formula; space group; case; method; computed E_gap [eV]
Na₂PdBr₆; #148; -; rev-vdW-DF2; 0.9
PbHg₄Se₅; #119; -; M05-2X; 2.5
CuSn₂; #225; using the IrSn₂ cell parameters; PBEsol+SOC; 0.0
Mg3HfIr8; P3m1; -; HSE06; 0.0